Calculated properties

Within DFT (r2SCAN), a Zn atom (bonded to 4 O; 3.90 Å from the defect) at interstitial H (charge -1; as H on metal; nearest metals Zn at 1.7 Å, Zn at 1.7 Å, Ga at 2.9 Å, Zn at 3.2 Å and Zn at 3.2 Å) in amorphous Ga-Zn-O with Ga:Zn = 1:5 (remark: not checked against measurements; a learned potential made the glass; usually not the lowest form at this charge; without the cell's charged background, about 0.2 eV higher per unit of positive charge; with the core hole its sign may differ) is found to have an initial-state ΔBE(Zn 1s) vs. the Zn mean in the defect-free film of 0.11 eV and an initial-state Zn 1s core-level binding energy shift relative to the same atom in the defect-free structure of -0.14 eV.
Within rev-vdW-DF2, AlH3(N(CH3)3) adsorbed on Al-terminated Al3Ta(110) precovered with 7.2 CH3 per nm² (1.4 nm² cell) (remark: an adsorbed state may be short-lived; the layer has a lower arrangement that the search missed) is found to have a q_ads (Bader) of -0.24 e, a work function change upon adsorption, ΔΦ of -1.11 eV and an ω_max of the adsorbate (harmonic) of 3073 1/cm.
One impact of a neutral 25 eV O atom on rearranged form of amorphous Si3N4 with NH2 and NH (incident along the normal, on a line that passes 1.12 Å from N 4.2 Å below the top and 0.41 Å from Si 5.2 Å below the top, slab at 0 K, depths below the host's highest atom, negative above it) was studied in r²SCAN molecular dynamics (remark: one trajectory, not a mean; a learned potential made the glass), where its distance between the projectile and the closest atom at time 22.2 fs equals 1.74 Å, its distance between the projectile and the closest atom at time 25.7 fs equals 1.32 Å, its distance between the projectile and the closest atom at time 31.1 fs equals 1.15 Å, its distance between the projectile and the closest atom at time 37 fs equals 1.70 Å, its distance between the projectile and the closest atom at time 65.2 fs equals 1.52 Å and its distance between the projectile and the closest atom at time 123.9 fs equals 1.39 Å.
C2H6 on α-cristobalite SiO2(101) with 4.9 F/nm² (coverage 0.61 per nm², intact) was studied in ωB97M-V//r²SCAN+rVV10 (remark: not checked against measurements), where its electronic adsorption energy ΔE_ads, exothermic negative equals -0.25 eV.
the reaction H2* → 2 H* on Al/Ir-terminated IrAl(110) precovered with 11.7 H per nm² (1.02 nm² cell) was studied in rev-vdW-DF2 (remark: not checked against measurements), where its energy change of the surface reaction, each species adsorbed on its own equals -0.89 eV.
Within HSE06-D3(BJ)//r²SCAN+rVV10, the reaction O-Sn(iPr)(NMe2)2* + H2O → O-Sn(iPr)(NMe2)(OH)* + HNMe2 (co-reactant's ligand exchange; following O-H* + Sn(iPr)(NMe2)3 → O-Sn(iPr)(NMe2)2* + HNMe2; the grafted Sn is bonded to one O of the surface) on hydroxylated rutile SnO2(110) with 4.7 terminal OH and 4.7 bridging OH per nm² (1.29 nm² cell) (remark: not checked against measurements; other bonds change too; sensitive to the slab's thickness) is found to have an energy of reaction between isolated reactants and isolated products of -0.20 eV, a ΔE_rxn from the separated reactants to the adsorbed products, prior to desorption of -0.84 eV and an energy cost of desorbing the gaseous product from the surface of 0.63 eV.
Dissolved Rh in nickel monosilicide (space group Pnma) (rich limits set by the pure elements or spontaneous vacancies, ignoring other compounds) was studied in PBEsol on r²SCAN geometries (remark: the same calculation in r2SCAN missed its lab check), where its equilibrium Ea for Ni-vacancy-assisted diffusion from the ground-state site, Ni-rich equals 4.52 eV and its activation energy for Ni-vacancy-mediated diffusion at equilibrium under Si-rich conditions, referenced to the most stable site equals 3.34 eV.
the C2H4* → CH2CH* + H* step on a η2-CuAl(001) slab with Al/Cu termination, Miller indices referred to axes b < c < a was studied in rev-vdW-DF2, where its r(C···H) of the scissile bond in the transition structure equals 1.92 Å, its abs(ν_imag) at the TS, rigid slab equals 581 1/cm, its Bader charge on the adsorbate in the transition state (net) equals -1.54 e and its ZPVE correction to the forward barrier height equals -0.17 eV.
An added Mn atom in dinickel silicide (space group Pnma) (having taken the site of one Ni, which it pushed off) was studied in DFT (r2SCAN), where its QTAIM atomic charge q(Mn) equals 0.74 e, its local magnetic moment on Mn equals 3.34 μ_B, its trace of the relaxation volume tensor equals 21.9 Å3, its d_min(Mn-Si) equals 2.45 Å and its d_min(Mn-Ni) equals 2.59 Å.
Interstitial Ar in rutile MgF2 (space group P42/mnm) was studied in DFT (r2SCAN) (remark: the guest may have taken a host atom's site; this charge state isn't settled), where its distance between Ar and its nearest neighbor Mg in the +1 charge state equals 2.33 Å.
Within CCSD(T)//ωB97X-D3(BJ), the vapor-phase conversion of AlF3 and Ga(CH3)3 into Al(CH3)F2 and Ga(CH3)2F by exchange of ligands (remark: not checked against measurements) is found to have a molar reaction enthalpy ΔrH at T = 298 K of 43.7 kJ mol⁻¹.
Ga at the Cu/TiN coincidence phase boundary with (111) planes facing each other and N-terminated TiN (one solute atom per 0.66 nm², matched at 4:3 surface cells, rotated by 30°, TiN strained by -2.4% and -2.4%) was studied in DFT (r2SCAN) (remark: this method missed its lab check; an idealized interface, with no sites tried inside the TiN), where its effect of solute on work of separation, per solute atom, Rice-Wang (positive = cohesion-enhancing, negative = embrittling), Cu-side fracture surface carrying the solute equals -0.50 eV and its areal change in interface separation energy caused by the solute, solute left on the Cu surface equals -0.12 J m⁻².
The beryllium–vacancy complex (Be_Ga–V_N) in gallium mononitride (charge +1, spin 1/2, about C3v symmetry, nucleus: Ga with 4 N at 1.94 to 1.97 Å, 5.26 Å from the atom with the most spin, mean of 3 alike) was studied in r²SCAN on HSE06 geometries (remark: this charge is never the stable one; rough, as it's sensitive to the k-mesh; the isotropic part lacks core polarization; in a test radical the isotropic part was over 25% off the all-electron value), where its isotropic hyperfine parameter a(⁶⁹Ga) equals 16.4 MHz and its axial hyperfine coupling constant b of ⁶⁹Ga (with A∥ = a + 2b) equals 0.64 MHz.
the gas-phase dissociation GaCl(NMe2)⁺ → GaCl + NMe2⁺ (rearranged) was studied in ωB97M-V//ωB97X-D3(BJ) (remark: not checked against measurements; the ion is at best metastable), where its fragmentation energy at 0 K equals -0.72 eV.
Within HSE06 on r²SCAN geometries, an O atom (bonded to 2 Ga and 1 Zn; 3.20 Å from the defect) at an O vacancy (charge +2; the missing O was bonded to 1 In and 2 Zn; nearest metals Zn at 2.0 Å, In at 2.2 Å, Zn at 2.4 Å, Ga at 2.7 Å and Ga at 2.7 Å) in amorphous InGaZnO4 (remark: such values missed their lab check; a learned potential made the glass) is found to have a ¹⁷O NMR quadrupolar coupling parameter C_Q of 5.92 MHz.
a bilayer of WSiGeN4 (N-Ge-N-W-N-Si-N from the bottom) on MoSi2N4 in AbBcBbA BcCaCcB stacking (sites lettered from the bottom, anions in capitals, strained to a common lattice) was studied in r²SCAN+rVV10 (remark: not checked against measurements), where its interlayer distance between facing atomic planes equals 2.918 Å, its ΔV (top vacuum − bottom vacuum) equals 684.8 mV, its frequency of the shearing vibration between rigid layers equals 17.8 1/cm, its rigid-layer breathing mode frequency equals 30.4 1/cm and its sheet density of electrons donated by the lower layer to the upper layer equals -2.46 ×10¹² cm⁻².
the first intermediate in the aqueous cleavage of the B-O bond of BF2-OSi(OH)3 (a cluster model of borosilicate glass) by H2F3⁻ (3 further explicit waters, etchant at 1 mol/L, associative path; at this point: adduct) was studied in B3LYP-D4/C-PCM, where its B-O bond distance (bond to the leaving group) equals 1.438 Å.
the surface reaction MoNF5(ads) + H(ads) → MoNF4(ads) + HF(ads) on Mo/N-terminated β-Mo2N(001) was studied in optB88-vdW//rev-vdW-DF2 (remark: this method puts whole depositions too far uphill), where its energy change of the surface reaction, each species adsorbed on its own equals 0.05 eV.
Within HSE06 on r²SCAN geometries, an O atom (bonded to 2 In, 1 Ga and 1 Zn; 2.82 Å from the defect) at an O vacancy with one H 2.4 Å away (charge -1; as H on metal; the missing O was bonded to 2 In, 1 Ga and 1 Zn; the metals nearest to the vacant site are In at 1.7 Å, Ga at 1.9 Å, Zn at 2.3 Å, In at 2.6 Å and Zn at 3.4 Å) in amorphous mixed oxide of indium, gallium and zinc in the atomic proportions 1:3:6 (remark: such values missed their lab check; a learned potential made the glass; it may ionize in a larger cell; metals trap two of the electrons, and in HSE06 such forms are almost never as stable as charge +1) is found to have a ¹⁷O NMR quadrupolar coupling parameter C_Q of -2.16 MHz.
The reaction Ga(NMe2)2* + F* + HNMe2(g) → Ga(NMe2)3* + HF(g) at the added Ga atom (originally bonded to 6 F) on GaF3(01-12) with one added GaF3 unit (2.01 nm² cell) was studied in RPBE//r²SCAN+rVV10 (remark: not checked against measurements; a state may be metastable), where its ΔE_rxn for the ligand-uptake step equals 1.21 eV.
Within r²SCAN+rVV10, a 3-atom Sn cluster on the bare, p(2×2)-reconstructed Ge(100) surface with buckled dimers (unreacted with the surface) (remark: this method missed its lab check; the flat form isn't level) is found to have an E(heaped or upright) − E(flat-lying) of 1.80 eV.
A C atom (in C2H5; bonded to 3 H and C) of the adsorbed product of the step ZnEt2 → ZnEt* + Et* on bare Pt(111) (coverage 0.94 per nm²) was studied in RPBE ΔSCF on r²SCAN+rVV10 geometries (remark: its lab check passed, but had no case like this; the program warned about the relaxation's electronic state; the product may have lower forms), where its C 1s BE (vs. EF, one-point calibration to experiment) equals 283.58 eV.
Within r²SCAN on HSE06 geometries, the scandium–titanium complex (Sc_Hf–Ti_Hf) in ordered Hf0.5Zr0.5O2 (space group Pc) (polar orthorhombic phase, Hf and Zr in alternate (001) planes, charge 0, spin 1/2, about C1 symmetry, nucleus: Hf with 7 O at 2.02 to 2.41 Å, 4.68 Å from the atom with the most spin) (remark: hardly checked against measurements for such a metal; a lower, rearranged state exists; the isotropic part lacks core polarization) is found to have a ¹⁷⁷Hf Fermi contact hyperfine interaction of 0.02 MHz and a ¹⁷⁷Hf anisotropic hyperfine parameter b (A∥ = a + 2b) of 0.96 MHz.
Within DD-PBE0 on r²SCAN geometries, an extra Ge atom in porous organosilicate glass (SiCOH) with two methyl groups to three Si (Fermi level at mid-gap) (remark: not checked against measurements; the glass is a bond-switching model; no lower charge was tried) is found to have a lowest-energy charge state of 0.00 e.